{"formula": "monoclinic Tl2BiSc5Te10 (1 0 0)", "sg": "C2/m, monoclinic", "xc": "DFT (r2SCAN)", "surface energy σ [J/m²]": 0.30}
{"formula": "Mn6Sb2S9", "sg": "P-31m", "xc": "r²SCAN+rVV10", "formation energy per atom [eV per atom]": -0.81}
{"formula": "CdTe", "sg": "R3m", "xc": "an independent-particle absorption spectrum (r²SCAN, shifted to HSE06+D3's gap)", "computed offset of the absorption edge above Eg [eV]": 0.05}
{"formula": "monoclinic BaGa2SnO6", "sg": "C2/m, monoclinic", "xc": "hybrid DFT (HSE06)", "computed band-gap energy [eV]": 4.83}
{"formula": "tetragonal Li2Rh3As", "sg": "P4/nmm, tetragonal", "xc": "DFT (r2SCAN)", "ħω_p (r²SCAN) [eV]": 5.59, "line resistivity at 8 nm linewidth and 300 K (square cross-section, r2SCAN) [μΩ cm]": 18.8, "Ziman resistivity ρe-ph at T = 77 K (r²SCAN) [μΩ cm]": 1.22, "τ_Drude (300 K, r2SCAN) [fs]": 19.9, "phonon-limited temperature coefficient of resistivity α (r2SCAN, 300 K) [% per K]": 0.369, "resistivity anisotropy ρ_max/ρ_min (r2SCAN)": 1.15}
{"formula": "orthorhombic Mg2OSe", "sg": "Pmmn, orthorhombic", "xc": "DFT (r2SCAN)", "atomic volume [A^3/atom]": 15.1}
{"formula": "cubic RuP3", "sg": "Im-3, cubic", "xc": "DFT (r2SCAN)", "formation energy per atom [eV per atom]": -0.43}
{"formula": "monoclinic AgAuI2", "sg": "C2/c, monoclinic", "xc": "HSEsol", "computed band-gap energy [eV]": 2.72}